Computed values

DFT-r2SCAN run on Ge₂Pd₃RuSi₂ (space group No. 6) finished: density = 8.579 g/cm^3, average nearest-neighbour interatomic distance = 2.437 Å, a = 5.729 Å, cell parameter along the b axis = 3.286 Å, unit cell dimension c = 6.394 Å, interaxial angle β in the conventional cell = 90.06 °